Computed values

Within r2SCAN with HSE06 band edges, an Ir atom occupying a B lattice site (Ir_B) in Al7BN8 in Cm, no. 8 (ordered alloy) is found to have a zero phonon line (electron capture at charge +1) of 3.10 eV, a relaxation energy (electron capture at charge +1) of 0.68 eV, a mean phonon energy (electron capture at charge +1) of 87 meV, a lower bound on the Huang Rhys factor (electron capture at charge +1) of 7.8, a classical barrier to nonradiative capture (electron capture at charge +1) of 2.17 eV and an emission width at 300 K (electron capture at charge +1) of 0.59 eV. monoclinic (P21/c) Hf0.5Zr0.5O2 with Sc on 3.12% of the cation sites and P on 3.12% of the cation sites (stress-free, one quasi-random Hf15Zr15ScPO64 cell) was studied in DFT-PBEsol (remark: not checked against measurements), where its energy relative to the polar Pca21 phase equals -46.8 meV per formula unit.